DFT results

crystal; symmetry; case; experiment; method; remark; surface energy [J/m²]
cubic Ta (0 0 1) surface; #223; 5.9 Å thick film; Ta (bcc, Im-3m): mean surface energy = 2.8 J/m²; PBE+rVV10L; doubtful: it includes the strain energy of another functional's geometry; 3.01
trigonal GdY2N3 (11-20) surface; #164; 6.9 Å thick film; -; DFT (PBEsol); -; 2.07
rhombohedral Ba2PCl (11-20) surface; #166; 9.2 Å thick film; -; SevenNet-l3i5+D3(BJ) (machine-learned potential); -; 0.63
h-MgO (10-10) surface; -; 18.1 Å thick film; MgO (Fm-3m): mean surface energy = 1.04 J/m² (total surface energy, extrapolated to 0 K, heat of solution); RPBE; doubtful: it includes the strain energy of another functional's geometry; 0.94
monoclinic MnFe6 (0 0 1) surface; #12; 11.3 Å thick film; -; MEAM (force field); -; 2.30
rock salt NiO (0 0 1) surface; -; 6.1 Å thick film; -; DFT (PBEsol); doubtful; 0.68
rutile HfO2 (1 0 0) surface; -; 7.2 Å thick film; -; DFT (PBE); doubtful: it includes the strain energy of another functional's geometry; 1.30
trigonal ordered Mg0.5Zn0.5Te (11-20) surface; #156; 8.8 Å thick film; -; PET-OMat-S (machine-learned potential); -; 0.22
rock salt BaS (0 0 1) surface; -; 19.3 Å thick film; -; PBE+D3(BJ); -; 0.47
orthorhombic ordered PdGe0.5Si0.5 (1 0 0) surface; #31; 6.9 Å thick film; -; DFT (r2SCAN); doubtful: it includes the strain energy of another functional's geometry; 1.31
cubic ZnTe (1 1 0) surface; -; 8.7 Å thick film; surface energy = 0.56 J/m² ((110) face, fracture energy, fracture experiments); DFT-LDA; -; 0.47
monoclinic AgGaSSe (0 1 0) surface; #9; 4.1 Å thick film; -; DFT (PBEsol); -; 0.33
L12 Ni3Fe (1 1 1) surface; #221; 8.1 Å thick film; -; CHGNet 0.3.0 (machine-learned potential); -; 1.30
Al2SiO5; Cmcm; (001) surface, 9.1 Å film; -; DFT (PBE); doubtful: it includes the strain energy of another functional's geometry; 1.22
MoPt2-type VNi2 (0 0 1) surface; -; 11.3 Å thick film; -; WC; -; 3.40
rhombohedral TiMoNH (11-20) surface; #160; 5.9 Å thick film; -; DFT-LDA; doubtful: it includes the strain energy of another functional's geometry; 2.85
CdHgSTe; R3m; (11-20) surface, 8.7 Å film; -; PET-OMat-S (machine-learned potential); -; 0.10
trigonal HgCd2S2Se (11-20) surface; #156; 8.4 Å thick film; -; DFT (PBEsol); -; 0.32
tetragonal BaO2; I4/mmm; (110) surface, 16.0 Å film; -; DFT (PBEsol); -; 0.44
trigonal CuZnO2 (11-20) surface; #156; 9.6 Å thick film; -; MACE-MPA-0 (machine-learned potential); -; 0.70
monoclinic NbVO5 (0 1 0) surface; #8; 5.6 Å thick film; -; DFT (PBEsol); -; 0.54
MnVO4; Cmmm; (100) surface, 12.6 Å film; -; rev-vdW-DF2; doubtful: it includes the strain energy of another functional's geometry; 0.93
In2Al3P4As; Imm2; (100) surface, 4.0 Å film; -; DFT (PBE); doubtful: it includes the strain energy of another functional's geometry; 0.59
Na3HF2; C2/m; (001) surface, 19.0 Å film; -; DFT (PBEsol); doubtful: it includes the strain energy of another functional's geometry; 0.39
monoclinic ZnSiO3 (1 0 0) surface; #12; 5.9 Å thick film; -; PBE+U; doubtful: it includes the strain energy of another functional's geometry; -0.37
trigonal ordered In0.5Al0.5P (11-20) surface; #156; 6.0 Å thick film; -; DFT (PBE); doubtful: it includes the strain energy of another functional's geometry; 0.65
2H-AlN (10-10) surface; -; 5.4 Å thick film; -; DFT-LDA; -; 2.34
tetragonal ordered MgS0.5Se0.5 (1 1 0) surface; #123; 10.6 Å thick film; -; DFT (r2SCAN); -; 0.40
hexagonal FeSe (11-20) surface; #194; 5.6 Å thick film; -; DFT (r2SCAN); doubtful: it includes the strain energy of another functional's geometry; 0.79
monoclinic CoGe (1 0 0) surface; #12; 17.4 Å thick film; -; PET-OMat-S (machine-learned potential); -; 1.65
rhombohedral CSi3 (11-20) surface; #160; 8.2 Å thick film; -; DFT (PBE); doubtful: it includes the strain energy of another functional's geometry; 0.82
CdO; Fm-3m; (001) surface, 4.8 Å film; CdO (Fm-3m): mean surface energy = 0.5 J/m² (rough surface enthalpy from heat of dissolution of powder, heat of solution calorimetry); SevenNet-0 (machine-learned potential); -; 0.52